First-principles data

When GaAl3AsSb3 (P3m1) (+1.2% uniaxial strain along [0001]) is calculated with optB88-vdW, the strain energy is 1.343 meV/atom and the tension-positive uniaxial stress is 1.212 GPa.

When trigonal HfZrPtSe6 (P3m1) ((0001) plane strained biaxially by +1%) is calculated with r2SCAN+rVV10, the strain energy is 2.319 meV/atom and the direction-averaged in-plane stress σip (positive for tension) is 1.525 GPa.

When trigonal Sc2InAl3N6 (P-3m1) ((0001) plane strained biaxially by +0.8%) is calculated with PET-OMAD-S (machine-learned potential), the strain energy is 2.133 meV/atom and the direction-averaged in-plane stress σip (positive for tension) is 4.247 GPa.

We ran Stillinger-Weber (force field) on orthorhombic Zn4SSe2Te (Pmm2) (under +3.6% shear between [100] and [010]) and found that its strain energy is 2.373 meV/atom and its τ is 0.894 GPa.

When MgCd3S2Se2 (R3m) (+1% biaxial strain in the (0001) plane) is calculated with PET-OMat-S (machine-learned potential), the strain energy is 1.609 meV/atom and the direction-averaged in-plane stress σip (positive for tension) is 1.174 GPa.

We ran SG4 on tetragonal MgZnTe2 (I-42d) ((110) plane strained biaxially by +0.5%) and found that its strain energy is 0.287 meV/atom and its direction-averaged in-plane stress σip (positive for tension) is 0.340 GPa.

We ran DFT-r2SCAN on monoclinic Ag3Tl2BiO6 (C2/m) ((100) plane strained biaxially by +0.8%) and found that its strain energy is 0.646 meV/atom and its direction-averaged in-plane stress σip (positive for tension) is 0.768 GPa.

We ran DFT-PBEsol on wurtz-kesterite copper zinc silicon sulfide ((100) plane strained biaxially by +1.2%) and found that its strain energy is 2.144 meV/atom and its direction-averaged in-plane stress σip (positive for tension) is 1.617 GPa.

When tetragonal Al4AsSb3 (P-4m2) (+1% strain applied along the [100] axis) is calculated with TPSS, the strain energy is 0.703 meV/atom and the tension-positive uniaxial stress is 0.816 GPa.

When orthorhombic Au2ZnSiS4 (Pmn21) ((001) plane strained biaxially by -3.6%) is calculated with DFT-PBEsol, the strain energy is 9.598 meV/atom and the direction-averaged in-plane stress σip (positive for tension) is -2.483 GPa.

When α-Ta2C (P-3m1) (+0.8% biaxial strain in the (11-20) plane) is calculated with MACE-MPA-0 (machine-learned potential), the strain energy is 3.047 meV/atom and the direction-averaged in-plane stress σip (positive for tension) is 4.345 GPa.

We ran DFT-r2SCAN on 6H-silicon carbide (+3% (11-20) biaxial strain, out-of-plane dimension fixed) and found that its strain energy is 32.90 meV/atom and its direction-averaged in-plane stress σip (positive for tension) is 16.02 GPa.